DFT results

formula	case	functional	remark	shift in adsorption energy vs. the clean surface (positive if weaker) [eV]
CH₃OH on acac-precovered Mo(321) (1.8 acac/nm²)	1.67 nm² cell, acac: acetylacetonate	RPBE//rev-vdW-DF2	the same calculation in rev-vdW-DF2 missed its lab check on clean surfaces; the layer has a lower arrangement that the search missed; the clean surface's cell may differ in width	0.03
Al(CH3)2 adsorbed on Al-terminated RuAl(100) precovered with 1.9 dmbd per nm²	1.61 nm² cell, dmbd: 2,3-dimethylbutadiene	r²SCAN+rVV10//rev-vdW-DF2	the same calculation in rev-vdW-DF2 missed its lab check on clean surfaces; the program warned about an electronic state; the clean surface's cell may differ in width	-0.35
MoBr₄ on Si-terminated Mo₃Si(110) with 14.8 H atoms per nm² preadsorbed	1.35 nm² cell	optB88-vdW//rev-vdW-DF2	the same calculation in rev-vdW-DF2 missed its lab check on clean surfaces; the layer rearranges into a higher form than its reference, and a lower one may exist; an adsorbed state may be short-lived; it may split as it lands	0.66
NiCp(NO) adsorbed on Ni-terminated δ-Ni2Si(100) (axes b < a < c) precovered with 13.4 Si per nm²	1.05 nm² cell	optB88-vdW//rev-vdW-DF2	the same calculation in rev-vdW-DF2 missed its lab check on clean surfaces; an adsorbed state may be short-lived; an adsorbate's ring lies on the surface, and has nearly left its metal; it binds differently on the clean surface	-0.09
CH3O adsorbed on Ru(10-15) precovered with 1.2 dmpd per nm²	1.69 nm² cell, dmpd: 2,4-dimethylpentadienyl	optB88-vdW//rev-vdW-DF2	the same calculation in rev-vdW-DF2 missed its lab check on clean surfaces; the clean surface's cell may differ in width	0.10
atomic H adsorbed on Co/Si-terminated CoSi(100) precovered with 1.9 (Cp) per nm²	1.56 nm² cell	rev-vdW-DF2	this method missed its lab check on clean surfaces; the clean surface's cell may differ in width	-0.03
ScBr₃_ad on the Al₃Sc(111) facet terminated by both Al and Sc and already bearing CH₃ at a surface density of 8.6 nm⁻²	1.16 nm² cell	RPBE//rev-vdW-DF2	the same calculation in rev-vdW-DF2 missed its lab check on clean surfaces; the layer rearranges into a higher form than its reference, and a lower one may exist; it binds differently on the clean surface	1.17
Si₃H₈ adsorbed on Ni/Si-terminated NiSi(111) precovered with 1.9 dmap per nm²	1.54 nm² cell, dmap: 1-dimethylamino-2-propoxide	r²SCAN+rVV10//rev-vdW-DF2	the same calculation in rev-vdW-DF2 missed its lab check on clean surfaces; an adsorbed state may be short-lived; it may split as it lands; the layer has a lower arrangement that the search missed; the clean surface's cell may differ in width	0.21
SiH2CH3 adsorbed on Si-terminated CoSi2(111) precovered with 1.3 iPr-amd per nm²	1.49 nm² cell, iPr-amd: N,N'-diisopropylacetamidinate	rev-vdW-DF2	this method missed its lab check on clean surfaces; the clean surface's cell may differ in width	0.23
HCO on Rh(211) with 1.7 preadsorbed MeCp ligands per nm²	1.78 nm² cell	rev-vdW-DF2	this method missed its lab check on clean surfaces; the layer rearranges into a lower form than its reference; the clean surface's cell may differ in width	-0.02
atomic H adsorbed on Ir(211) precovered with 2.2 (MeCp) per nm²	1.82 nm² cell	RPBE//rev-vdW-DF2	the same calculation in rev-vdW-DF2 missed its lab check on clean surfaces; the clean surface's cell may differ in width	0.38
IrF₆ adsorbed on Si-terminated IrSi(011) (axes b < a < c) with 10.2 H per nm² adsorbed beforehand	1.57 nm² cell	RPBE//rev-vdW-DF2	the same calculation in rev-vdW-DF2 missed its lab check on clean surfaces; it may split as it lands	0.59
SiH₂I₂ on Si-terminated NbSi₂(10-12) with 7.8 preadsorbed CH₃O per nm²	1.53 nm² cell	rev-vdW-DF2	this method missed its lab check on clean surfaces; the surface itself rearranges; it may split as it lands; an adsorbate has partly split; an adsorbed state may be short-lived; it binds differently on the clean surface	1.19
C2 adsorbed on Al/Co-terminated CoAl(110) precovered with 3.3 I per nm²	0.91 nm² cell	optB88-vdW//rev-vdW-DF2	the same calculation in rev-vdW-DF2 missed its lab check on clean surfaces; the program warned about an electronic state	-0.11
SiH3N(CH3)2 adsorbed on Si-terminated TaSi2(10-12) precovered with 11.8 Si per nm²	1.53 nm² cell	optB88-vdW//rev-vdW-DF2	the same calculation in rev-vdW-DF2 missed its lab check on clean surfaces; an adsorbed state may be short-lived; it binds differently on the clean surface	0.38
atomic I adsorbed on Si-terminated tetragonal MoSi₂(112) precovered with 1.8 C₆H₆ per nm²	1.65 nm² cell	rev-vdW-DF2	this method missed its lab check on clean surfaces; an adsorbed state may be short-lived; the clean surface's cell may differ in width	0.10
HCl adsorbed on Si-terminated PtSi(011) (axes b < a < c) with 7.6 Pt per nm² adsorbed beforehand	1.58 nm² cell	optB88-vdW//rev-vdW-DF2	the same calculation in rev-vdW-DF2 missed its lab check on clean surfaces; an adsorbed state may be short-lived; the layer has a lower arrangement that the search missed; it binds differently on the clean surface	-0.11
CH* on Si-terminated tetragonal WSi₂(112) with F* preadsorbed at 4.8 nm⁻²	1.24 nm² cell	optB88-vdW//rev-vdW-DF2	the same calculation in rev-vdW-DF2 missed its lab check on clean surfaces; the surface itself rearranges	0.01
Si₃H₈ on Si-terminated C54 TiSi₂(111) with preadsorbed N(CH₃)₂ (3.7 nm⁻²)	1.36 nm² cell	RPBE//rev-vdW-DF2	the same calculation in rev-vdW-DF2 missed its lab check on clean surfaces; an adsorbed state may be short-lived; it may split as it lands; it binds differently on the clean surface	-0.18
AlH3(N(CH3)3) adsorbed on Al-terminated θ-CuAl2(001) precovered with 2.2 Me-amd per nm²	1.83 nm² cell, Me-amd: N,N'-dimethylacetamidinate	optB88-vdW//rev-vdW-DF2	the same calculation in rev-vdW-DF2 missed its lab check on clean surfaces; the layer has a lower arrangement that the search missed; the clean surface's cell may differ in width	0.47